rhombohedral Au₂In₄Ni (R-3m), on the lattice of PdAu2In4
functional: PET-OMat-S (machine-learned potential)
lowest optical phonon at the zone centre (negative if imaginary): 42.75 cm⁻¹

trigonal Pd₂Tl₃ (P-3m1), -2.4% biaxial strain in the (10-10) plane
functional: r²SCAN
lowest optical phonon at the zone centre (negative if imaginary): 49.07 cm⁻¹

rhombohedral CsErS₂ (R-3m), +2.4% biaxial strain in the (0001) plane, other dimensions held
functional: PET-OMat-S (machine-learned potential)
lowest optical phonon at the zone centre (negative if imaginary): 47.71 cm⁻¹

Ni3Sn (P63/mmc), +0.8% biaxial strain in the (10-10) plane
functional: GGA-PBEsol
lowest optical phonon at the zone centre (negative if imaginary): 102.6 cm⁻¹

Rb2InH5 (I4mm)
functional: GGA-PBEsol
lowest optical phonon at the zone centre (negative if imaginary): -213.8 cm⁻¹
mean electronic relative permittivity: 3.148
long-wavelength refractive index (mean over directions): 1.774

cubic Laves phase Cr₂Ta, -2% uniaxial strain along [111]
functional: GGA-PBEsol
lowest optical phonon at the zone centre (negative if imaginary): 153.4 cm⁻¹

rhombohedral AgAl₆Ba₂Cu (R-3m)
functional: PET-OMat-S (machine-learned potential)
lowest optical phonon at the zone centre (negative if imaginary): -64.84 cm⁻¹

tetradymite-type Bi2Te2Se (R-3m), +1.8% shear strain between [11-20] and [1-100]
functional: rev-vdW-DF2
lowest optical phonon at the zone centre (negative if imaginary): 38.12 cm⁻¹